When the gas-phase dissociative ionization e⁻ + AlCl2(OSiMe3) → AlCl2 + OSiMe3⁺ (rearranged) + 2 e⁻ is calculated with B2GP-PLYP-D3(BJ)//ωB97X-D3(BJ) (remark: not checked against measurements), the thermochemical reaction threshold ΔE(0 K) is 11.68 eV.